Calculated properties

a-InGaZnO4 model prepared by cooling at 3 K/ps, O atom (bonded to 1 In and 2 Ga; 2.99 Å from the defect) at an O vacancy (charge 0; the missing O was bonded to 1 In and 2 Ga; nearest metals Ga at 1.7 Å, In at 1.9 Å, Ga at 2.4 Å, In at 3.3 Å and Ga at 3.4 Å)
functional: LAK on r2SCAN geometries
remark: such values missed their lab check; a learned potential made the glass
¹⁷O QCC (C_Q): 4.41 MHz